[r2SCAN meta-GGA] cubic TaRu₃H (Pm-3m): energy of the cheapest swap of two unlike atoms = 1.54 eV
[r2SCAN meta-GGA] rhombohedral MgSb₂Te₄ (R-3m): energy of the cheapest swap of two unlike atoms = -0.04 eV
[r2SCAN meta-GGA] monoclinic La₃RuSn (Pm) (remark: another defect is cheaper): energy of the cheapest swap of two unlike atoms = 1.27 eV
[r2SCAN meta-GGA] tetragonal ordered Mg₀.₇₅Zn₀.₂₅Te (I-42m), elements: metals: energy of the cheapest swap of two unlike atoms = -0.01 eV
[r2SCAN meta-GGA] monoclinic InGaTe₃ (Cc): energy of the cheapest swap of two unlike atoms = 0.01 eV
[r2SCAN+rVV10] RbCu5S3 (Pmma), elements: metals (remark: another defect is cheaper): energy of the cheapest swap of two unlike atoms = 3.33 eV
[r2SCAN meta-GGA] orthorhombic La₃AuN (Pnma) (remark: another defect is cheaper): energy of the cheapest swap of two unlike atoms = 3.48 eV
[r2SCAN meta-GGA] monoclinic MnNi₅ (C2/m), elements: metals: energy of the cheapest swap of two unlike atoms = 0.05 eV
[HSE06 hybrid DFT] monoclinic lithium trivanadate (P2₁/m): energy of the cheapest swap of two unlike atoms = 1.53 eV
[r2SCAN meta-GGA] cubic Ti₃Co₂₀B₆ (Fm-3m): energy of the cheapest swap of two unlike atoms = 0.73 eV
[r2SCAN meta-GGA] rhombohedral NaSmO₂ (R-3m), elements: metals: energy of the cheapest swap of two unlike atoms = 0.51 eV
[DFT-LDA] tetragonal Nb₅Cu₄Si₄ (I4/m), elements: metals: energy of the cheapest swap of two unlike atoms = 1.91 eV
[r2SCAN meta-GGA] orthorhombic VCoSi (Pnma): energy of the cheapest swap of two unlike atoms = 2.14 eV
[r2SCAN meta-GGA] V6Ni16Si7 (Fm-3m): energy of the cheapest swap of two unlike atoms = 1.54 eV
[r2SCAN meta-GGA] oP10-iron tetraboride (remark: another defect is cheaper): energy of the cheapest swap of two unlike atoms = 3.16 eV
[r2SCAN meta-GGA] cubic ZrCoBi (F-43m) (remark: another defect is cheaper): energy of the cheapest swap of two unlike atoms = 4.70 eV